Crystal	Symmetry	Functional	Result
Cs2Zr7CCl18	R-3	r²SCAN+rVV10	ab-plane effective electron mass 45 m_0; me*[001] 11 m_0
Cu6 Si1 Zn2	C2/m, monoclinic	r2SCAN	Vzz at the Zn nucleus -1.11 ×10²¹ V/m²; EFG asymmetry parameter η at the Zn site 0.68; magnitude of the Zn quadrupole coupling constant 3.27 MHz; highest zero-field quadrupole resonance frequency of the Zn nuclei 0.910 MHz; Vzz at the Si nucleus 0.53 ×10²¹ V/m²; EFG asymmetry parameter η at the Si site 0.19
B1 In2 Ir2	Immm, orthorhombic	r2SCAN	λ at the reflectance dip 470 nm; reflectivity at the dip 31 %
Ir1 Mn1 Ta1 Zn1	I4̄m2, tetragonal	r2SCAN	Mn spin moment magnitude (with SOC) 3.67 Bohr magnetons